Simulation summary

At the HSE06+D3(BJ) level, Re2MoS3Se2Te (space group Cm) shows an average electron effective mass of 0.60 m_0.
According to LAK, TiPt4Al (space group Cmmm) (+1% biaxial strain in the (001) plane) has a D(E) averaged from about 0.2 eV below to about 0.2 eV above EF of 0.397 states/eV per atom.
At the r2SCAN level, PtPdCuSn (space group I-4m2) shows a ΔEf of -0.39 eV/atom.
At the AM05 level, SrTiO3 (space group P21/m) (ε = +3% along [001], all other strain components zero) shows a calculated smallest valence-to-conduction band gap at the same k-point of 4.038 eV. In the lab, unstrained SrTiO3 (cubic perovskite, Pm-3m) shows a smallest direct gap of 3.75 eV (Γ-Γ).
According to r2SCAN, HfSnO4 (space group I-4m2) (-0.8% (110) biaxial strain) has a cell parameter a of 3.963 Å, a lattice constant c of 10.50 Å, a density of 7.276 g cm⁻³, a ⟨dNN⟩ of 2.047 Å, a minimum distance from Hf to its nearest neighbors of 2.050 Å and a largest Hf–ligand distance in the first coordination shell of 2.125 Å.
According to PBEsol, SrAl2Te4 (space group P4/nbm) (remark: without LO-TO splitting) has an ω_max(Γ) of 360 cm^-1.
According to OFR2, Mg2PdAuAl (space group C2/c) has a D(E) averaged from about 0.4 eV below to about 0.4 eV above EF of 0.343 states/eV per atom.
According to PBEsol, W4Ru (space group I4/m) (remark: without LO-TO splitting) has an ω_max(Γ) of 202 cm^-1.
At the MACE-MPA-0 (machine-learned potential) level, MgCd3HgO5 (space group P1) shows an isotropic shear modulus μ (Hill approximation) of 20.80 GPa, a polycrystalline Young's modulus (Hill) of 58.11 GPa, a max. Γ phonon freq. (computed cell) of 475.0 cm^-1, a Poisson's ratio νH in the Hill approximation of 0.397, a longitudinal wave speed cL in a polycrystal of 4.296 km/s and a polycrystalline transverse sound velocity of 1.777 km/s.
At the rVV10 level, InGa2NSb2 (space group Cm) shows a D(E) averaged from about 0.2 eV below to about 0.2 eV above EF of 0.160 states/eV per atom.
At the PBEsol+DMFT level, SrNi2As2 (space group I4/mmm) (-1.5% biaxial strain in the (100) plane) shows a largest persistent d-electron local moment in the paramagnet of 0.053 μ_B, a largest equal-time local magnetic moment of any d shell of 0.961 μ_B and a mass enhancement factor of 1.260.
At the PET-MAD-S 1.6 (machine-learned potential) level, BiTeF (space group R-3m) shows a softest optical mode frequency at q = 0 (negative if unstable) of -131.1 cm^-1.
According to PBEsol, ZrRuAl2 (space group F-43m) has a calculated electronic band gap of 0.30 eV.
At the B1WC level, MgPbSSe (space group P-6m2) shows a calculated smallest valence-to-conduction band gap at the same k-point of 1.634 eV.
At the HSE06 level, BaMgSe2 (space group R3m) shows a calculated smallest valence-to-conduction band gap at the same k-point of 2.744 eV.
At the r²SCAN+D4 level, LiTlS (space group P3m1) (+1.12% shear deformation between [0001] and [1-100]) shows an E_strain of 0.036 meV/atom and a shearing stress of 0.045 GPa.